DFT results

| crystal | symmetry | case | method | remark | result |
|---|---|---|---|---|---|
| GeZr₃O₈ | P-4m2 | - | PBEsol | - | hole mass (harmonic mean over directions) 1.280 m_e |
| Pb₂CaB₆O₁₂ | R-3 | -0.75% isotropic strain within the (0001) plane | r2SCAN+rVV10 | - | hole mass (harmonic mean over directions) 1.491 m_e; energy relative to the unstrained cell 1.052 meV/atom; mean in-plane stress, positive in tension -1.523 GPa |
| MgPb3S4 | C2/m | +2% biaxial strain in the (001) plane | AK13 | - | hole mass (harmonic mean over directions) 0.363 m_e |
| Rb₃ReO₄ | Imm2 | - | TASK | doubtful | hole mass (harmonic mean over directions) 6.132 m_e |
| BI₃ | P6₃/m | at a pressure of 6 GPa | LDA | - | hole mass (harmonic mean over directions) 0.503 m_e |
| C4H8N2O4 | C2/m | +3.6% shear strain between [100] and [010] | r2SCAN+D3(BJ) | doubtful | hole mass (harmonic mean over directions) 5.544 m_e |
| K₄AuCuAsP | Cm | at a pressure of 2 GPa | N12 | doubtful | hole mass (harmonic mean over directions) 2.013 m_e |
| Rb8SeSTe2 | P2/m | - | HSE06 | doubtful | hole mass (harmonic mean over directions) 2.554 m_e |